Computed values

| formula | symmetry | case | functional | remark | result |
|---|---|---|---|---|---|
| Ge7C | Amm2 | - | PBE+SOC | - | density of states within about 0.2 eV of the Fermi level 0.129 states/eV per atom |
| ordered Si0.5Ge0.5 | P63/mmc | - | GGA-PBEsol | - | density of states within about 0.2 eV of the Fermi level 0.340 states/eV per atom; mean Fermi velocity 11.95 10⁵ m/s |
| CuSnO2 (copper tin oxide) | P4mm | - | PBE+D3(BJ) | - | density of states within about 0.2 eV of the Fermi level 0.438 states/eV per atom; mean Fermi velocity 3.264 10⁵ m/s |
| CaAl2 intermetallic | I4/mmm | - | DFT-LDA | - | density of states within about 0.2 eV of the Fermi level 0.458 states/eV per atom |
| Fe3NiP4 (iron nickel phosphide) | Pm | +1.5% uniaxial strain along [100] | GGA-PBEsol | - | density of states within about 0.2 eV of the Fermi level 0.422 states/eV per atom; energy relative to the unstrained cell 2.816 meV/atom; uniaxial stress, positive in tension 5.443 GPa |
| AuTlTe2 (gold thallium telluride) | I-4m2 | -1.5% biaxial strain in the (001) plane | revPBE | doubtful: the average over energy may be far from the value at the Fermi level itself, and can even change the other way | density of states within about 0.2 eV of the Fermi level 0.480 states/eV per atom |
| MnFePtNi intermetallic | Pmmm | - | GGA-PBE | - | density of states within about 0.2 eV of the Fermi level 1.021 states/eV per atom; mean Fermi velocity 3.058 10⁵ m/s; spin polarisation near the Fermi level -49.86 %; largest spin moment on one atom 3.329 μB |
| Ta2S5 (tantalum sulfide) | P2/m | at 3 GPa | LAK | - | density of states within about 0.2 eV of the Fermi level 0.421 states/eV per atom |
| Ag3Li3Ga2 intermetallic | P-6m2 | - | rev-vdW-DF2 | - | density of states within about 0.2 eV of the Fermi level 0.347 states/eV per atom |
| TaMoS2Te2 | P-6m2 | - | r2SCAN+D3(BJ) | - | density of states within about 0.2 eV of the Fermi level 0.571 states/eV per atom |
| SrSbP | P4/nmm | +2.4% biaxial strain in the (001) plane | LAK | doubtful: the k-mesh, or the interpolation on it, may be too coarse | density of states within about 0.2 eV of the Fermi level 0.116 states/eV per atom |
| HfC (hafnium carbide) | Fm-3m | on the lattice of TaC | PBE+SOC | - | density of states within about 0.2 eV of the Fermi level 0.121 states/eV per atom |
| PtAgCuAl intermetallic | Pmmm | +0.5% uniaxial strain along [010] | r2SCAN meta-GGA | - | density of states within about 0.2 eV of the Fermi level 0.341 states/eV per atom; mean Fermi velocity 7.783 10⁵ m/s; energy relative to the unstrained cell 0.056 meV/atom; uniaxial stress, positive in tension 0.304 GPa |
| TaPtS4 | P2/m | on the lattice of VPtS4 | PBE+D3(BJ) | - | density of states within about 0.2 eV of the Fermi level 0.575 states/eV per atom |
| Pt2GeSi | Pmc21 | - | GGA-PBE | - | density of states within about 0.2 eV of the Fermi level 0.231 states/eV per atom |
| ZrWC2 (zirconium tungsten carbide) | P-6m2 | +2% biaxial strain in the (0001) plane | r2SCAN meta-GGA | - | density of states within about 0.2 eV of the Fermi level 0.577 states/eV per atom; mean Fermi velocity 2.949 10⁵ m/s; energy relative to the unstrained cell 17.58 meV/atom; mean in-plane stress, positive in tension 11.37 GPa |
| VNbSe4 | P-6m2 | +1.6% biaxial strain in the (0001) plane, other dimensions held | PBE+D3(BJ) | - | density of states within about 0.2 eV of the Fermi level 0.581 states/eV per atom; spin polarisation near the Fermi level -17.76 %; largest spin moment on one atom 0.930 μB; energy relative to the unstrained cell 5.514 meV/atom; mean in-plane stress, positive in tension 2.888 GPa |
| SnHfS2Se2 | - | 2D form, on the lattice of SnGeS2Se2 | GGA-PBEsol | - | density of states within about 0.2 eV of the Fermi level 0.181 states/eV per atom |
| LiAlNb2O6 (lithium aluminum niobium oxide) | Pmm2 | at 6 GPa | r2SCAN meta-GGA | - | density of states within about 0.2 eV of the Fermi level 0.321 states/eV per atom |
| cubic perovskite BaRuO3 | Pm-3m | - | r2SCAN meta-GGA | - | density of states within about 0.2 eV of the Fermi level 0.256 states/eV per atom; spin polarisation near the Fermi level -50.87 %; largest spin moment on one atom 1.607 μB |
| Mn2CoNiP2 (manganese cobalt nickel phosphide) | R3m | at 6 GPa | GGA-PBE | - | density of states within about 0.2 eV of the Fermi level 0.347 states/eV per atom; spin polarisation near the Fermi level 100 %; largest spin moment on one atom 3.374 μB |
| ZrN (zirconium nitride) | P63/mmc | +2.25% shear strain between [11-20] and [0001] | r2SCAN meta-GGA | - | density of states within about 0.2 eV of the Fermi level 0.262 states/eV per atom |
| GeZrN2 | P-6m2 | - | r2SCAN meta-GGA | doubtful | density of states within about 0.2 eV of the Fermi level 0.192 states/eV per atom |
| MoPt2-type VNi2 | - | -1.5% biaxial strain in the (100) plane | DFT-LDA | doubtful: the average over energy may be far from the value at the Fermi level itself, and can even change the other way | density of states within about 0.2 eV of the Fermi level 0.888 states/eV per atom |